Computed values

Calculations on the etch step (*N)3Si(NH2) + HF(g) + NH3(g) → (*N)2SiF(NH2) + *NH + NH3(g) (HF breaking the Si-N back bond, with NH3 as the proton's relay) on β-phase Si₃N₄ (10-10) surface functionalized with NH₂ at 4.5 groups/nm² and NH at 4.5 groups/nm² (in-plane cell area of 1.32 nm²) with r²SCAN+rVV10 yield a change in the cell's outward dipole (after the step, with any gaseous product gone, from the surface before the step) of -0.12 e Å. Calculations on the reaction B(CH3)3(g) → B(CH3)2* + CH3* (dissociative adsorption) at the two atoms of one dimer (bare Si and bare Si) on otherwise Cl-covered Si(001)-2×1 (2.36 nm² cell) with r²SCAN+rVV10 yield a change in the cell's outward dipole (at the transition state, from the surface before the step) of 0.34 e Å, a Hirshfeld charge of the reacting B atom (at the transition state) of 0.14 e, a Hirshfeld charge of the reacting C atom (at the transition state) of -0.17 e and a change in the cell's outward dipole (with the products adsorbed, from the surface before the step) of 0.35 e Å.